First-principles data

YScSi2O4N2 in C2/c | hybrid DFT (HSE06) | computed bandgap energy: 4.85 eV